| Compound | System | Functional | Remark | Result |
|---|---|---|---|---|
| amorphous InGaZnO4 (cooled at 3 K/ps) | Zn atom (bonded to 5 O; to 4 O without the defect; 2.61 Å from the defect) at interstitial H (charge -1; as a hydroxyl; nearest metals Ga at 2.4 Å, Zn at 2.5 Å, Zn at 2.6 Å, In at 2.7 Å and In at 2.8 Å) | r2SCAN | such values missed their lab check; a learned potential made the glass; metals trap two of the electrons, and in HSE06 such forms are almost never as stable as charge +1; includes a lasting rearrangement of the glass | ⁶⁷Zn C_Q 23.3 MHz; electric field gradient asymmetry parameter 0.47 |
| amorphous 5:1:3 indium-gallium-zinc oxide | Zn atom (bonded to 3 O; to 4 O without the defect; 1.73 Å from the defect) at an O vacancy (charge 0; the missing O was bonded to 1 Ga and 2 Zn; nearest metals Ga at 1.6 Å, Zn at 1.7 Å, Zn at 1.7 Å, Zn at 3.0 Å and Zn at 3.2 Å) | LAK on r2SCAN geometries | such values missed their lab check; a learned potential made the glass; the sign means little, as η is near 1 | ⁶⁷Zn C_Q 9.8 MHz |
| amorphous 2:1:3 indium-gallium-zinc oxide | Zn atom (bonded to 5 O; 3.72 Å from the defect) at an O vacancy holding one H (charge +1; as H on metal; the missing O was bonded to 2 In and 2 Zn; nearest metals In at 1.9 Å, Zn at 1.9 Å, In at 2.4 Å, Zn at 2.4 Å and Zn at 3.7 Å) | HSE06 on r2SCAN geometries | such values missed their lab check; a learned potential made the glass | ⁶⁷Zn C_Q 15.8 MHz |
| amorphous 3:2:1 indium-gallium-zinc oxide | Zn atom (bonded to 5 O at 1.97 to 2.47 Å), non-defective cell, melt-quench realization 2 | r2SCAN with semicore states | such values missed their lab check; a learned potential made the glass | ⁶⁷Zn C_Q 14.7 MHz |